Calculated properties

* Al5Mo (R-3c), stoichiometric crystal: PBEsol + transition-state theory with r2SCAN vibrations (remark: the same calculation in r2SCAN missed its lab check on diffusion in compounds; a lower path may exist) local Arrhenius slope −k_B ∂ln D/∂(1/T) at 300 °C for net-transport, non-tracer D of Mo along c 5.23 eV, log₁₀(D_c / cm² s⁻¹) for net Mo transport at 100 °C (non-tracer) -68.7, log₁₀(D_c / cm² s⁻¹) for net Mo transport at 300 °C (non-tracer) -44.1, log₁₀(D_c / cm² s⁻¹) for net Mo transport at 400 °C (non-tracer) -37.3
* ZB GaAs, La replacing Ga (La_{Ga}), neutral, La relaxed off the site, 1e20 defects/cm³: r2SCAN + T-matrix and Boltzmann transport (remark: this method missed its lab check; rough, as an atom is too loosely held to be harmonic) relative decrease in lattice thermal conductivity κ_L at 300 K 61 %, excess thermal resistivity at 300 K 37 m K/kW
* monoclinic (P21/c) ZrO2 with Ba on 3.12% of the cation sites and compensating vacancies on 1.56% of the O sites, clamped to the polar phase's (111) plane at +2% biaxial strain, in its own lowest orientation, one quasi-random Zr31BaO63 cell: r2SCAN+rVV10 Ba effective coordination number 6.3, average bond length of Ba 2.586 Å, Zr effective coordination number 6.6, average bond length of Zr 2.138 Å, O effective coordination number 3.3, average bond length of O 2.136 Å
* clean (110) facet of W, reaction Mo(C6H6)2 → C12H11Mo* + H* (by C-H scission) at a full inhibitor layer of aniline (bound by aniline → C6H6N* + ½ H2; 2.0 per nm²), less one molecule per cell,, 1.48 nm² cell, gas at 10 Pa: transition-state theory on optB88-vdW//r2SCAN+rVV10 (remark: not checked against measurements; an unconfirmed saddle; with estimated vibrations) activation energy of the reaction from the adsorbed state, from the local Arrhenius slope at 250 °C 0.19 eV, log10 of the first-order rate constant for reaction of the adsorbed species, in s⁻¹, at 250 °C 11.3, log10(k_rev/s⁻¹) at 250 °C 4.3
* GaN(0001) with 75% of the surface Ga atoms terminated by OH and 25% by H2O, after replacement of 2.9 OH/nm² with F, reaction OH(surface) + HF(g) → F(surface) + H2O(g), 1.05 nm² cell: r2SCAN+rVV10 (remark: not checked against measurements; the polar slab has an unscreened field; the starting surface has a lower form) mean ΔE_rxn from zero up to this coverage -0.32 eV, average ΔE of reaction over the coverage range from 1.0 per nm² to the present coverage -0.30 eV
* Ba2Cd3Bi4 (Cmce), r2SCAN structure, axes a < c < b: DFT-PBEsol (remark: without dispersion, so weakly bound layers or chains may lie too far apart) product of bulk resistivity and electron mean free path for current along a, with constant mean free path 19.8 ×10⁻¹⁶ Ω m², ρ₀λ product along b (constant mean free path approximation) 100 ×10⁻¹⁶ Ω m², ρλ along the c axis at constant λ 51.4 ×10⁻¹⁶ Ω m², ρλ (constant λ, from direction-averaged σ) 37.5 ×10⁻¹⁶ Ω m²
* cleavage of the Si–O bond by aqueous F⁻ in the SiF3-OSi(OSiH3)3 cluster model of SiO2, 3 further explicit waters, etchant at 1 mol/L, associative path: ωB97M-V/C-PCM//B3LYP-D4 (remark: this method missed its lab check) free energy of the pre-reaction complex with respect to the isolated reactants at 25 °C 26.6 kJ mol⁻¹, G(first intermediate, adduct) − G(separated reactants) at 25 °C -39.9 kJ mol⁻¹, Gibbs free energy of TS2 (Si–O bond formation) relative to the separated reactants at 25 °C -22.2 kJ mol⁻¹, second-intermediate free energy referenced to the free reactants (adduct, 25 °C) -42.9 kJ mol⁻¹, Gibbs free energy of TS3 (3 H transfers) relative to the separated reactants at 25 °C 0.3 kJ mol⁻¹, free energy of adduct intermediate IM3 with respect to the isolated reactants at 25 °C -19.3 kJ mol⁻¹
* Cl/β-Si3N4(10-10) (9.1 adatoms per nm² on the initially bare surface), removal of one surface atom as SiCl4(g), 1.32 nm² cell: rev-vdW-DF2//r2SCAN+rVV10 (remark: not checked against measurements; a rebuilt layer, which a real surface needn't reach; an upper bound) removal energy at the easiest site found, with any ligands taken from the surface 4.25 eV
* SiH2CH3 on Si-terminated TaSi2(10-12): RPBE//rev-vdW-DF2 (remark: the same calculation in rev-vdW-DF2 missed its lab check) formation energy w.r.t. CH4(g) + SiH4(g) + H2(g) -0.04 eV
* gas-phase dissociative electron attachment e⁻ + MoO2(acac) → MoO(acac) + O⁻, acac: acetylacetonato: ωB97M-V//ωB97X-D3(BJ) (remark: not checked against measurements; a ground state's spin is unsure) thermochemical reaction threshold ΔE(0 K) 4.90 eV
* OH-terminated α-cristobalite SiO2(101) with 4.9 single Si-OH groups per nm², band of the O-H stretch of OH bonded to Si (3 modes per cell) at the reacting site before the step O-H* + SiPh(OMe)3 → O-SiPh(OMe)2* + MeOH, 1.6 nm² cell: r2SCAN+rVV10 (remark: not checked against measurements) per-cell infrared absorption intensity for light polarized normal to the surface 12 km/mol
* Si dangling bond back-bonded to two O atoms and one Si atom near the SiO2/Si0.75Ge0.25(110) interface (Si0.75Ge0.25 strained to Si), 1.4 Å into the amorphous SiO2 from interface 1, total charge 0, reaction: Si-H → H in one of that atom's back bonds: HISS + transition-state theory with a kT/h prefactor (remark: one path at one site in one model; the bonds that change differ from those named; a lower spin state wasn't relaxed; the same calculation in HSE06 missed its lab check) log10(k_forward [s⁻¹]), ZPE included, at 125 °C -23.2, log10(k_forward [s⁻¹]), ZPE included, at 400 °C -8.2, zero-point-corrected log10 of the reverse reaction rate in s⁻¹ at 125 °C 0.7, zero-point-corrected log10 of the reverse reaction rate in s⁻¹ at 400 °C 5.9